At the rev-vdW-DF2 level, an ordered monolayer of the phosphonic acid C6H6F9O3P (R-PO(OH)2 → RPO3H* + ½ H2, R = 1H,1H,2H,2H-perfluorohexyl) on pristine Cu(111) (1-molecule cell, 2.6 molecules/nm²) (remark: this kind of calculation missed its lab check; such changes were mostly too negative) shows a work function change upon coating of -0.72 eV.

According to BEEF-vdW on rev-vdW-DF2 geometries, an ordered monolayer of the alcohol C8H18O (R-OH → RO* + H*, R = octyl, H* on a surface anion) on bare (111) surface of Cu2O (1-molecule cell, 3.23 molecules/nm²) (remark: this kind of calculation missed its lab check; such changes were mostly too negative; a non-stoichiometric surface may be more stable; protons moved, so the layer isn't quite the equation's product; includes a rearrangement of the surface) has a vacuum level shift ΔE_vac on coating, excluding band bending of -1.86 eV.

According to optB88-vdW on rev-vdW-DF2 geometries, an ordered monolayer of the aminosilane C15H35NSi (O-H* + R-SiMe2(NMe2) → O-SiMe2R* + HNMe2, R = undecyl) on α-SiO2(0001) (quartz) bearing 9.7 geminal Si-OH groups per nm² (2-molecule cell, 2.44 molecules/nm²) (remark: this kind of calculation missed its lab check; such changes were mostly too negative) has a vacuum level shift ΔE_vac on coating, excluding band bending of -0.66 eV.

At the rev-vdW-DF2 level, an ordered monolayer of the phosphonic acid C11H23O3P (R-PO(OH)2 → RPO3H* + H*, R = undec-10-enyl, H* on a surface anion) on α-Al2O3 (surface orientation (0001), no adsorbates) (2-molecule cell, 3.41 molecules/nm²) (remark: this kind of calculation missed its lab check; such changes were mostly too negative; protons moved, so the layer isn't quite the equation's product; includes a rearrangement of the surface) shows a vacuum level shift ΔE_vac on coating, excluding band bending of 0.66 eV.

At the r2SCAN+rVV10 on rev-vdW-DF2 geometries level, an ordered monolayer of the sulfonic acid C8H18O3S (R-SO3H → RSO3* + H*, R = octyl, H* on a surface anion) on bare monoclinic HfO2(001) (3.79 molecules per nm², 1 per cell) (remark: this kind of calculation missed its lab check; such changes were mostly too negative) shows a vacuum level shift ΔE_vac on coating, excluding band bending of -1.27 eV.

At the optB88-vdW on rev-vdW-DF2 geometries level, an ordered monolayer of the alcohol C4H10O (R-OH → RO* + ½ H2, R = butyl) on pristine W(110) (1-molecule cell, 4.72 molecules/nm²) (remark: this kind of calculation missed its lab check; such changes were mostly too negative; noisy by about 0.05 eV) shows a work function change upon coating of -2.44 eV.

According to rev-vdW-DF2, an ordered monolayer of the alcohol C4H10O (R-OH → RO* + H*, R = butyl, H* on a surface anion) on bare anatase TiO2(101) (3.45 molecules per nm², 2 per cell) (remark: this kind of calculation missed its lab check; such changes were mostly too negative; protons moved, so the layer isn't quite the equation's product) has a vacuum level shift ΔE_vac on coating, excluding band bending of -1.72 eV.

At the optB88-vdW on rev-vdW-DF2 geometries level, an ordered monolayer of the amine C12H27N (R-NH2 → RNH2*, R = dodecyl) on bare Co(0001) (3.81 molecules per nm², 1 per cell) (remark: this kind of calculation missed its lab check; such changes were mostly too negative; noisy by about 0.05 eV) shows a work function change upon coating of -2.58 eV.

At the r2SCAN+rVV10 on rev-vdW-DF2 geometries level, an ordered monolayer of the phosphonic acid C11H25O3P (R-PO(OH)2 → RPO3H* + ½ H2, R = undecyl) on bare Ru(0001) (3.17 molecules per nm², 1 per cell) (remark: this kind of calculation missed its lab check; such changes were mostly too negative) shows a work function change upon coating of -2.26 eV.

At the optB88-vdW on rev-vdW-DF2 geometries level, an ordered monolayer of the alkene C12H7F17 (Si-H* + R-CH=CH2 → Si-CH2CH2R*, R = 1H,1H,2H,2H-perfluorodecyl) on Si(111):H (1 H per topmost Si) (2-molecule cell, 2.23 molecules/nm²) (remark: this kind of calculation missed its lab check; such changes were mostly too negative) shows a vacuum level shift ΔE_vac on coating, excluding band bending of -0.12 eV.

According to rev-vdW-DF2, an ordered monolayer of the carboxylic acid C13H26O2 (R-COOH → RCOO* + ½ H2, R = dodecyl) on pristine Mo(110) (1-molecule cell, 4.77 molecules/nm²) (remark: this kind of calculation missed its lab check; such changes were mostly too negative; a carboxylate has bent over, and binds through its carbon too) has a work function change upon coating of -0.91 eV.

At the BEEF-vdW on rev-vdW-DF2 geometries level, an ordered monolayer of the phosphonic acid C18H39O3P (R-PO(OH)2 → RPO3* + H2, R = octadecyl) on bare (100) surface of TiN (2-molecule cell, 4.48 molecules/nm²) (remark: this kind of calculation missed its lab check; such changes were mostly too negative; includes a rearrangement of the surface) shows a work function change upon coating of 0.77 eV.